DFT results

When wurtzite zinc(II) oxide (P6₃mc) (under biaxial strain of -2.4% in the (0001) plane) is calculated with PBE, the lowest optical phonon at the zone centre (negative if imaginary) is 50.85 cm⁻¹. We ran PBEsol on PdCo₂ (P3̄m1) (remark: doubtful: it includes the strain energy of another functional's geometry) and found that its formation energy is 0.1 eV/atom. When orthorhombic iron tetraboride (under biaxial strain of -3% in the (010) plane) is calculated with vdW-DF-C09, the density of states within about 0.2 eV of the Fermi level is 0.290 states/eV per atom. We ran Tersoff (force field) on SiC₇ (P4̄3m) (under biaxial strain of -1% in the (001) plane) and found that its volume is 7 Å³/atom. When ordered Hf₀.₄Ti₀.₆N (I4/mmm) (under uniaxial strain of +2.25% in the [100] direction) is calculated with PBEsol, the density of states within about 0.2 eV of the Fermi level is 0.378 states/eV per atom, the energy relative to the unstrained cell is 6.753 meV/atom and the uniaxial stress, positive in tension is 9.315 GPa. We ran PBEsol on In3GaPSb3 (Amm2) and found that its formation energy is -0.1 eV/atom. We ran r2SCAN on a sheet of BaIn₂Te₄ and found that its hole mass (harmonic mean over directions) is 0.356 m_e. We ran r2SCAN+D3(BJ) on ordered CuIn₀.₅Al₀.₅O₂ (P3̄m1) and found that its volume is 12 Å³/atom. We ran GFN1-xTB (tight binding) on ordered AlP₀.₅As₀.₅ (R3m) and found that its bulk modulus is 68 GPa. When RuFe (Cmmm) is calculated with optB88-vdW, the density of states within about 0.2 eV of the Fermi level is 1.323 states/eV per atom, the mean Fermi velocity is 3.650 10⁵ m/s, the spin polarisation near the Fermi level is 2.55 % and the largest spin moment on one atom is 2.637 μB. We ran LDA on SbGaSeTe₂ (R3m) and found that its volume is 27 Å³/atom. We ran PBE+U on Na₂Co₂C₂O₇ (Cc) and found that its volume is 13 Å³/atom. When K₃TaO₈ (I4̄2m) (under biaxial strain of +1.5% in the (001) plane) is calculated with WC, the hole mass (harmonic mean over directions) is 3.863 m_e. We ran PBE on NbWO₅ (Pmc2₁) and found that its volume is 18 Å³/atom. When HfSiC₂ (P6₃mc) (under biaxial strain of +1.5% in the (0001) plane) is calculated with GW (G0W0@PBEsol), the computed band gap is 1.6 eV. We ran PBE on InGaO3 (Cm) (-1.6% uniaxial strain along [001]) and found that its hole mass (harmonic mean over directions) is 1.905 m_e.